## CH3CH2CH2(a) → CH3CHCH2(a) + H(a) on the Al-terminated (100) face of NiAl
optB88-vdW//rev-vdW-DF2 results
remark: the same calculation in rev-vdW-DF2 missed its lab check; the barrier may be too low, as DFT didn't follow the whole path
activation energy from the adsorbed reactant: 0.90 eV

## reaction (Cp)* → cyclo[CCHCHCHCH]* + H* on Si-terminated HfSi(210) (axes b < c < a)
optB88-vdW//rev-vdW-DF2 results
remark: the same calculation in rev-vdW-DF2 missed its lab check
activation energy from the adsorbed reactant: 1.50 eV

## dissociation of adsorbed Al(N(CH3)2)3Br into adsorbed Al(N(CH3)2)2Br and adsorbed N(CH3)2 on Al-terminated D0₂₃-ZrAl3(110)
optB88-vdW//rev-vdW-DF2 results
remark: the same calculation in rev-vdW-DF2 missed its lab check
activation energy from the adsorbed reactant: 0.37 eV

## reaction Mo(CH2CHCH2)Cp(CO)2* → Mo(CH2CHCH2)Cp(CO)* + CO* on Mo(321)
optB88-vdW//rev-vdW-DF2 results
remark: the same calculation in rev-vdW-DF2 missed its lab check; an adsorbate's ring lies on the surface, and has nearly left its metal
activation energy from the adsorbed reactant: 0.46 eV

## the reaction Rh(Me-amd)(CO)2* → Rh(CH3NC(CH3)NCH2)(CO)2* + H* on Rh(111) precovered with 5.7 NH per nm², 1.57 nm² cell, Me-amd: N,N'-dimethylacetamidinate
rev-vdW-DF2 results
remark: this method missed its lab check on clean surfaces' barriers
activation energy from the adsorbed reactant: 0.78 eV
TS energy vs. gas-phase reactant: -1.57 eV
difference in gas-referenced transition-state energy between the covered and clean surfaces (covered − clean): 1.28 eV

## reaction Ir(C2H4)2(Cp)* → Ir(C2H4)(Cp)* + C2H4* on Ir(111) precovered with 5.0 O per nm², periodic surface cell of 1.61 square nanometres
RPBE//rev-vdW-DF2 results
remark: the reactant is unbound in this method, so this means little
activation energy from the adsorbed reactant: 1.58 eV

## reaction Mo((CH3)3CN)2(N(CH3)2)2* → Mo((CH3)3CN)(N(CH3)2)2* + (CH3)3CN* on Si-terminated Mo3Si(110)
r²SCAN+rVV10//rev-vdW-DF2 results
remark: the same calculation in rev-vdW-DF2 missed its lab check; the barrier may be far too high, as the path may not begin at the reactant's lowest pose
activation energy from the adsorbed reactant: 1.48 eV

## the reaction SiClI2* → SiClI* + I* on Sc/Si-terminated ScSi(010) (axes c < a < b)
optB88-vdW//rev-vdW-DF2 results
remark: the same calculation in rev-vdW-DF2 missed its lab check; further bonds break past the saddle
activation energy from the adsorbed reactant: 0.02 eV

## breakdown of AlH(CH3)2Cl already adsorbed on Al/Ru-terminated RuAl(110) into AlH(CH3)Cl* and CH3*
r²SCAN+rVV10//rev-vdW-DF2 results
remark: the same calculation in rev-vdW-DF2 missed its lab check; only an estimate, as no saddle converged; the slab's lower magnetic state isn't used; further bonds break past the saddle
activation energy from the adsorbed reactant: 0.07 eV

## CHCHCCHC* → CHCHCCC* + H* step on the (001) face of Al/Cu-terminated η2-CuAl, indexed with b < c < a
RPBE//rev-vdW-DF2 results
activation energy from the adsorbed reactant: 1.55 eV

## reaction Ru(cymene)(tmm)* → Ru(cyclo[C(C(CH3)2)CHCHC(CH3)CHCH])(tmm)* + H* on Ru(0001) precovered with 3.8 NH per nm², 1.59 nm² cell, cymene: p-cymene, tmm: trimethylenemethane
rev-vdW-DF2 results
remark: this method missed its lab check on clean surfaces' barriers
activation energy from the adsorbed reactant: 0.37 eV
difference in gas-referenced transition-state energy between the covered and clean surfaces (covered − clean): 1.00 eV

## the reaction Pt(CH3)2(CO)2* → Pt(CH3)(CO)2* + CH3* on Si-terminated PtSi(011) (axes b < a < c) precovered with 5.7 Cl per nm², 1.58 nm² cell
RPBE//rev-vdW-DF2 results
remark: the surface itself rearranges; the reactant is unbound in this method, so this means little
activation energy from the adsorbed reactant: 3.30 eV

## the reaction Mo(NH3)Br* → Mo(HBr)(NH2)* on Mo/N-terminated β-Mo2N(001)
r²SCAN+rVV10//rev-vdW-DF2 results
remark: the same calculation in rev-vdW-DF2 missed its lab check; the path's real top is probably higher; only an estimate, as no saddle converged
activation energy from the adsorbed reactant: 2.74 eV

## BHF2* → BHF* + F* on Pt(111)
optB88-vdW//rev-vdW-DF2 results
remark: the same calculation in rev-vdW-DF2 missed its lab check; only an estimate, as no saddle converged; further bonds break past the saddle; the top lies below the separated reactants or products
activation energy from the adsorbed reactant: 0.77 eV
TS energy vs. gas-phase reactant: 0.63 eV

## surface reaction cyclo[CH2CH2CH2CH2CH2CH]* -> cyclo[CH2CH2CH2CH2CHCH]* + H* on the (110) face of tetragonal MoSi2, Mo/Si-terminated
optB88-vdW//rev-vdW-DF2 results
remark: the same calculation in rev-vdW-DF2 missed its lab check; the barrier may be too low, as DFT didn't follow the whole path
activation energy from the adsorbed reactant: 0.84 eV

## formation of SiHI2* and H* from SiH2I2* on the Ni/Si-terminated NiSi(111) slab with I preadsorbed at an areal density of 5.2 nm⁻², periodic surface cell of 1.16 square nanometres
rev-vdW-DF2 results
remark: this method missed its lab check on clean surfaces' barriers; it may split as it lands; the layer rearranges into a higher form than its reference, and a lower one may exist
activation energy from the adsorbed reactant: 0.72 eV

## SiI3CH3(a) → SiI2CH3(a) + I(a) on the Si-terminated (110) face of Mo5Si3
rev-vdW-DF2 results
remark: this method missed its lab check; DFT didn't follow the whole path
activation energy from the adsorbed reactant: 0.14 eV
TS energy vs. gas-phase reactant: -0.72 eV

## reaction Co(tmeda)Cl2* → Co(CH3N(CH2)CH2CH2N(CH3)CH3)Cl2* + H* on Co/Si-terminated CoSi2(110), tmeda: tetramethylethylenediamine
r²SCAN+rVV10//rev-vdW-DF2 results
remark: the same calculation in rev-vdW-DF2 missed its lab check
activation energy from the adsorbed reactant: 1.20 eV
TS energy vs. gas-phase reactant: -0.68 eV

## surface step AlH(CH3)I* → AlHI* + CH3* on aluminum/copper-terminated θ-CuAl2(101)
optB88-vdW//rev-vdW-DF2 results
remark: the same calculation in rev-vdW-DF2 missed its lab check
activation energy from the adsorbed reactant: 0.66 eV
TS energy vs. gas-phase reactant: -0.96 eV

## splitting of SiH3CH3* into SiH2CH3* and H* on Si-terminated RhSi(011) in the MnP structure type, indexed with b < a < c, precovered by 12.6 Si per square nanometre, periodic surface cell of 1.58 square nanometres
rev-vdW-DF2 results
remark: this method missed its lab check on clean surfaces' barriers; the search may have missed a lower arrangement of the layer
activation energy from the adsorbed reactant: 0.59 eV
reverse barrier height, Eb,rev, from products at infinite separation on the surface: 1.34 eV
TS energy vs. gas-phase reactant: 0.24 eV

## the reaction Co(PF3)4* → Co(PF3)3* + PF3* on Co(0001)
rev-vdW-DF2 results
remark: this method missed its lab check
activation energy from the adsorbed reactant: 0.55 eV

## reaction Hf(cyclo[CCHCHCHCH])(Cp)* → Hf(cyclo[CCHCHCHCH])* + (Cp)* on Hf/N-terminated HfN(100)
RPBE//rev-vdW-DF2 results
remark: DFT didn't follow the whole path
activation energy from the adsorbed reactant: 1.17 eV

## reaction AlH3(N(CH3)3)* → AlH3* + N(CH3)3* on Al-terminated Al3Ta(110) precovered with 7.2 Br per nm², periodic surface cell of 1.4 square nanometres
RPBE//rev-vdW-DF2 results
remark: the surface itself rearranges; the layer has a lower arrangement that the search missed; may include a further rebuilding of the surface; the saddle is mainly another motion than the bond's breaking; the reactant is unbound in this method, so this means little
activation energy from the adsorbed reactant: 0.58 eV

## CH3C(CH3)NCCH3* → CH3C(CH3)N* + CH3C* on Al-terminated Ni2Al3(10-11)
optB88-vdW//rev-vdW-DF2 results
remark: the same calculation in rev-vdW-DF2 missed its lab check
activation energy from the adsorbed reactant: 1.01 eV